| Compound | Symmetry | System | Functional | Remark | Result |
|---|---|---|---|---|---|
| ZrB₂ | P6/mmm | AlB₂-type phase, stretched in the [21̄1̄0] direction under uniaxial stress conditions | DFT-r2SCAN | - | transverse strain (perpendicular to the load and to [0001], at 1% tensile strain) 0.0 %; transverse strain (perpendicular to the load and to [0001], at 2.5% tensile strain) -0.1 %; transverse strain (perpendicular to the load and to [0001], at 5% tensile strain) -0.2 %; transverse strain (perpendicular to the load and to [0001], at 7.5% tensile strain) -0.2 %; transverse strain (perpendicular to the load and to [0001], at 10% tensile strain) -0.2 % |
| Co interstitial in a-GeS₂ | - | mean over the most stable site of each cell | r²SCAN+rVV10 on r²SCAN geometries | not checked against measurements; a learned potential made the glass; the guest binds to a flaw of the glass in some cells; charge or spin leaves the guest in some cells | transition level above valence band (+1/0) 0.07 eV |
| reaction AlH3(N(CH3)3)* → AlH2(N(CH3)3)* + H* on Al-terminated Al3Ta(110) precovered with 3.6 N(CH3)2 per nm² | - | 1.4 nm² surface supercell | harmonic transition-state theory on optB88-vdW//rev-vdW-DF2 | the same calculation in rev-vdW-DF2 missed its lab check on clean surfaces' barriers; the layer rearranges into a higher form than its reference, and a lower one may exist; any barrier to entering the layer is left out; only an estimate, as no saddle converged; may be too fast, as any rise to the separated fragments isn't counted | log10 of the reaction probability per collision from the gas (300 °C, if the layer doesn't block it) -1.0 |
| (110) silicon with HfO₂ over an interlayer of SiO₂ | - | Hf atom (bonded to 5 O at 2.00 to 2.18 Å and 1 H at 2.04 Å; bonded to the added H; 4.0 Å into the amorphous HfO2 from the SiO2/HfO2 interface nearest the channel's lower face) at interstitial H (charge -1; 3.7 Å into the amorphous HfO2 from the SiO2/HfO2 interface nearest the channel's lower face) in a stack | r²SCAN ΔSCF on HSE06 geometries | atoms' shifts narrowly missed their lab check; one small model of the interface; includes a wider rearrangement of the stack; a final state kept from drawing electrons into an empty level; the frozen core made Hf's shifts 21% too large in test molecules | core-level Hf 4f binding-energy shift (relative to the mean line inside the amorphous HfO2 without the defect) -0.26 eV |
| bare β-Si3N4(0001) | - | C atom (bonded to H, 2 C and Hf) of intact adsorbed HfCp(NMe2)3, coverage 0.67 per nm² | r²SCAN+rVV10 | the surface is metastable, as it has a lower form; partly dissociated, with a bond stretched by over 18%; at best metastable, as a reacted form is lower | bond length C-H 1.08 Å; shortest bond length C-C 1.38 Å; longest bond length C-C 1.48 Å; bond length C-Hf 2.59 Å; height above the adsorbate-free surface's top heavy atom 2.4 Å |
| pristine anatase TiO₂(001) | - | etch step *TiCl2 + HCl(g) → *TiCl2-Cl + H (on 1 O) (HCl splitting its H-Cl bond; once the site has reacted with 2 HCl), surface unit cell of 1.28 nm² | RPBE//r²SCAN+rVV10 | not checked against measurements; the reference surface relaxed to a lower form; the surface is metastable, as it has a lower form | activation barrier (from the adsorbed state) 0.10 eV; transition-state energy (relative to the separated reactants) 0.24 eV; reverse barrier 0.38 eV; overall barrier (largest rise from any state to a later one) 0.24 eV |
| 6-layer stack of BN in Ab Ca Bc Ca Ab Bc stacking | - | sites labeled bottom to top, uppercase for anions and lowercase for cations | DFT (LDA) | not checked against measurements | calculated band gap 3.93 eV |
| GaN | P6₃mc | Be interstitial at the (a+c)-type threading dislocation of mixed character, Burgers vector b = 1/3⟨11-23⟩, ξ ∥ [0001], glide plane (11̄00), most stable core structure found, defect spacing of 10.4 Å along the dislocation line | DFT-r2SCAN | this method missed its lab check in Si; may not be converged with the cell's size | binding energy to the dislocation (positive if they attract, charge +2) 3.57 eV |
| shorted capacitor of polar (Pca21) Hf0.5Zr0.5O2 (001) on Ti-ended TiN(111) and under RuAl(110) | - | 8 cation planes thick, ordered alloy, rock-salt TiN and CsCl-type RuAl strained to fit the film, abrupt single-domain model, polarization counted from cubic fluorite | spin-polarized r²SCAN+rVV10 on geometries relaxed without spin | not checked against measurements | energy difference between the polarities (polarized up minus down) -0.84 J/m² |
| loss of one O atom from adsorbed O₃ to the Rh(111) surface, leaving O₂* and O*, at an oxygen precoverage of 9.9 atoms per nm² | - | 1.01 nm² surface supercell | harmonic transition-state theory on r²SCAN+rVV10//rev-vdW-DF2 | the same calculation in rev-vdW-DF2 missed its lab check on clean surfaces' barriers; the layer rearranges into a higher form than its reference, and a lower one may exist; the saddle has no imaginary mode on a rigid slab; the search may have missed a lower arrangement of the layer; the slab's lower magnetic state isn't used | log10 of the backward rate constant in s⁻¹ (300 °C, per site at unit coverages) -5.8 |
| substitutional vanadium on an hafnium site in a-Hf₄₁Si₁₁N₄₈ | - | mean of the per-site values | RPBE on r²SCAN geometries | not checked against measurements; a learned potential made the glass; some hops differ from the host atom's; sites were chosen for an easy hop of the host's atom | binding energy to a neighbouring Hf vacancy (positive if they attract) -0.38 eV; activation energy of the vacancy hop relative to Hf's own (barrier difference less binding) -0.34 eV |
| reaction of aqueous HF with SiH(GeH₃)(OH)-H (a cluster model of SiGe) that breaks the Si-H bond | - | extra explicit waters: 3, etchant: 1 M, mechanism: associative | ωB97M-V/SMD//B3LYP-D4 | this method missed its lab check; in ωB97M-V/SMD it lies below a neighboring minimum, so is no barrier from that side | Gibbs energy of the first transition state relative to the separated reactants (Si-F forms and 2 H transfers, 25 °C) 54.2 kJ/mol |
| Mo(110) (clean surface) | - | ordered monolayer of the carboxylic acid C7H5F9O2 (R-COOH → RCOO* + ½ H2, R = 1H,1H,2H,2H-perfluorohexyl), Γ = 3.58 molecules nm⁻², 1/cell | rev-vdW-DF2 | this kind of calculation missed its lab check; a carboxylate has bent over, and binds through its carbon too | monolayer thickness (from the uncoated surface's top atom to the molecules', not counting H) 9.5 Å |
| C | Fd-3m | Be on C's site next to Si on C's site, charge -1, spin 1/2, about C3v symmetry, nucleus: Si with 3 C at 1.75 Å and 1 Be at 1.86 Å, part of the defect and with the most spin | DFT-HSE06 | the isotropic part lacks core polarization | principal ²⁹Si hyperfine value (smallest in size) -534 MHz; principal ²⁹Si hyperfine value (middle in size) -534 MHz; principal ²⁹Si hyperfine value (largest in size) -717 MHz |
| nitrogen vacancy (V_N) in the vicinity of the Al₂SiO₅/GaN(0001) interface | - | GaN side of interface 1, the Ga-face (0001) of GaN facing Al₂SiO₅, 1.5 Å in, 4 Ga neighbours | DFT-HSE06 | one site in one model; the defect moves or rebonds away from this site; includes a wider rearrangement of the stack; not converged with the cell's size; this method missed its lab check | transition level above valence band of GaN (+3/+1) 2.38 eV; transition level below conduction band of GaN (+3/+1) 0.83 eV; transition level above valence band of amorphous Al2SiO5 (+3/+1) 3.17 eV; transition level below conduction band of amorphous Al2SiO5 (+3/+1) 2.55 eV |
| fluorine interstitial in the subsurface region of NiAl(100) (Al-terminated) | - | weakest-bound of 3 F_ads per cell (4.5 nm⁻²) taken to its lowest-energy F_sub site ≤ 2.15 Å deep, the rest remaining F_ads | r²SCAN+rVV10 on rescaled rev-vdW-DF2 geometries | the same calculation in rev-vdW-DF2 missed its lab check on pure metals; metastable, as a structure with another adatom moved lies lower; reference state: metastable, as a structure with another adatom moved lies lower | energy relative to F on the surface 4.02 eV |